With PBE+D4, we obtain for Sr2AlSbO6 (space group Fm-3m) (at 20 GPa) a V/N of 10.8 Å3/atom. Calculations on Pb2CdSeTe2 (space group I4mm) with DFT-PBE yield a V/N of 31.3 Å3/atom. Calculations on ordered Zr0.5Ti0.5Pb (space group Pmma) with PET-OMat-S (machine-learned potential) yield a V/N of 23.0 Å3/atom. With DFT (LDA), we obtain for In2GaTe2Se (space group Immm) (at 3 GPa) a V/N of 24.6 Å3/atom.